Calculated properties

The reaction PCl3 → PCl2* + Cl* (opening one of the surface's Si-O bonds) on dried amorphous SiO$_2$ surface exposing strained Si sites (free OH density 1.4 nm⁻²) (10 Pa gas pressure, 1.45 nm² cell) was studied in transition-state theory on rev-vdW-DF2//r²SCAN+rVV10 (remark: this method missed its lab check on sticking probabilities; one patch of a glass that a learned potential made; the slab has a lower form), where its Arrhenius E$_a$ of the reaction from the adsorbed state at 250 °C equals 0.50 eV, its log10(k/s⁻¹) from the adsorbed state at 250 °C equals 6.6, its log10 k$_r$ (reverse reaction, k$_r$ in s⁻¹) at 250 °C equals -0.2 and its log10 of the gross forward rate per site in s⁻¹ at 250 °C, not corrected for the reverse reaction equals -1.1.